First-principles data

According to LDA on r²SCAN+rVV10 geometries, a free-standing (101) slab of polar orthorhombic (Pca21) ZrO2 with 8 cation layers (37 Å² surface cell with NH occupying 3 of the O sites on each side, polar along [001], faces identified by polarization as cut) (remark: not checked against measurements; the film left that phase as it relaxed, and what it became depends on the search) has a surface excess energy per unit area, averaged over the top and bottom surfaces and referenced to the crystal and free NH3 and H2O at 0 K of 2.992 J m-2, a relative energy ΔE with the bulk m-phase (P21/c) and isolated NH3 and H2O at 0 K as reference states of 905.7 meV per cation and a ΔE_rxn of the bare slab with NH3, evolving H2O, per O exchanged for NH (negative if exothermic) of 0.748 eV.
According to one-shot HSE06 on r²SCAN+rVV10 orbitals and geometries, a free-standing (011) slab of polar orthorhombic (Pca21) HfO2 with 5 cation layers (polar axis along c, clean surfaces) (remark: not checked against measurements; includes the effect of the field from its faces' net charge) has a surface excess energy per unit area relative to the parent crystal, averaged over both sides of 1.746 J m-2 and an E − E(bulk monoclinic P21/c) of 881.4 meV per cation.